Calculated properties

When an In dangling bond (backed by two As and one O) with added H near the interface of HfO2 on In-terminated InAs(001) (0.2 Å inside InAs from interface 1, the cation-terminated top InAs (001) surface capped by HfO2) is calculated with HISS (remark: one site in one model; shallow levels aren't counted; a lower structure may be missing), the equilibrium defect charge state across the full band gap of InAs is 0.00 e.